DFT results

## Co3Mn10N13 (space group C2/m)
r2SCAN, harmonic results
min. cell-doubling phonon freq. (r2SCAN, imaginary as negative): 58 cm-1
volumetric lattice heat capacity CV/V at 298 K from r2SCAN harmonic phonons: 3.81 MJ/(m³·K)

## Cd4Te3Se (space group P-43m)
r2SCAN+rVV10, harmonic results
min. cell-doubling phonon freq. (r2SCAN, imaginary as negative): 27 cm-1
r2SCAN frequency of the highest-lying Γ phonon before the LO-TO correction: 168 cm-1
r2SCAN wavenumber of the lowest Γ-point optical phonon (negative when imaginary): 34 cm-1
mean vibrational frequency from the r²SCAN functional: 106 cm-1
vibrational zero-point energy at the r²SCAN level: 19.7 meV/atom
high-to-low edge ratio of the lowest-lying vibrational band gap at the r2SCAN level (1 if no gap opens): 1